DFT results

compound	symmetry	case	theory	result
Re5Fe3	Cmmm	on the lattice of Mn5Fe3	DFT-PBEsol	calculated band-gap energy 0.00 eV
SnMo2S5Te	P3m1	-	rev-vdW-DF2	volume 20.4 Å^3/atom